Calculated properties

amorphous InGaZnO4 of low density (5.24 g/cm³), Ga atom (neighbours O at 1.84, 1.84, 1.90 and 1.92 Å; nearest metal Zn at 3.02 Å; 4.48 Å from the defect) at an O vacancy (charge +1; the missing O was bonded to 1 In and 3 Zn; nearest metals In at 1.9 Å, Zn at 2.3 Å, Zn at 2.3 Å, Zn at 2.5 Å and Ga at 3.8 Å) by r2SCAN (remark: a learned potential made the glass; this form is never the stable one in HSE06) → site-projected s spin magnetisation (PAW sphere) 0.006 electrons, p-electron spin moment of the atom within its PAW sphere 0.005 electrons, local d spin magnetization in the PAW sphere 0.000 electrons